substrate-free Hf0.5Zr0.5O2 film 6 cation layers thick, cut parallel to the (-111) plane of the monoclinic P21/c crystal, Hf and Zr in alternate planes, bare, doped with 2 N for O and 1 O vacancy per 44 Å² cell, dopants in the outermost cation layer by r2SCAN+rVV10 (remark: not checked against measurements) => mean number of cations bound to N 4, average N–ligand distance in the first coordination shell 2.125 Å, average Bader charge on the nitrogen atoms -1.67 e, shortest N–N distance 3.69 Å, distance from the O vacancy to the nearest N atom 3.04 Å, average change in host bond vectors far from the dopant sites 0.01 Å
a free-standing (-111) film of 6 cation layers cut from monoclinic (P21/c) HfO2, bare, doped with 2 N for O and 1 O vacancy per 44 Å² cell, dopants in the outermost cation layer by r2SCAN+rVV10 (remark: not checked against measurements) => mean number of cations bound to N 3.5, average N–ligand distance in the first coordination shell 2.115 Å, average Bader charge on the nitrogen atoms -1.66 e, distance from the O vacancy to the nearest N atom 4.11 Å, shortest N–N distance 2.71 Å, shortest distance from O vacancy to N 2.89 Å